{"formula": "CoIrCl6", "sg": "C2", "case": "sheet, 1 layer", "xc": "rev-vdW-DF2", "electron affinity [eV]": 5.44}